Simulation summary

1. monoclinic HfO2 (space group P21/c), La_Hf–V_O center, charge 0, spin 1/2, on the O site with 3 Hf at a mean 2.08 Å, about C1 symmetry, nucleus: Hf with 7 O at 2.03 to 2.26 Å, 3.52 Å from the atom with the most spin: HSE06 site spin magnetisation (Voronoi-cell integration) 0.005 electrons, d-orbital spin population in the atom's PAW sphere 0.003 electrons
2. diamond cubic Si, Al_Si–Zn_Si center, charge 0, spin 1/2, about Cs symmetry, nucleus: Si with 3 Si at 2.34 to 2.37 Å and 1 Al at 2.41 Å, 4.52 Å from the atom with the most spin, mean of 2 alike: HSE06 (remark: the cell is far too small for this state) site spin magnetisation (Voronoi-cell integration) 0.022 electrons, integrated s spin density inside the atomic PAW sphere 0.001 electrons, integrated p spin density inside the atomic PAW sphere 0.011 electrons
3. beta-Si3N4, Cr_Si defect, charge +1, spin 1/2, about Cs symmetry, nucleus: Si with 4 N at 1.72 to 1.77 Å, 3.06 Å from the atom with the most spin: HSE06 site spin magnetisation (Voronoi-cell integration) 0.003 electrons, integrated s spin density inside the atomic PAW sphere 0.001 electrons, integrated p spin density inside the atomic PAW sphere 0.003 electrons
4. 4H-SiC, Cl_C–O_i center, 4H polytype, charge 0, spin 1/2, on the quasi-cubic site of C, about Cs symmetry, nucleus: C with 4 Si at 1.87 to 1.89 Å, 4.34 Å from the atom with the most spin, mean of 2 alike: r²SCAN on HSE06 geometries site spin magnetisation (Voronoi-cell integration) 0.014 electrons
5. zinc-blende Si0.5Ge0.5, V_Si defect, an ordered alloy, charge -3, spin 1/2, about C2v symmetry, nucleus: Si with 4 Ge at 2.40 Å, 6.23 Å from the atom with the most spin, mean of 4 alike: DD-PBE0 on HSE06 geometries site spin magnetisation (Voronoi-cell integration) 0.009 electrons
6. alpha-quartz SiO2, F_O–V_Si center, charge -2, spin 1/2, about C1 symmetry, nucleus: Si with 4 O at 1.58 to 1.66 Å, 3.54 Å from the atom with the most spin: DD-PBE0 on HSE06 geometries (remark: HSE06, which gave the structure, may spread the hole too far) site spin magnetisation (Voronoi-cell integration) 0.009 electrons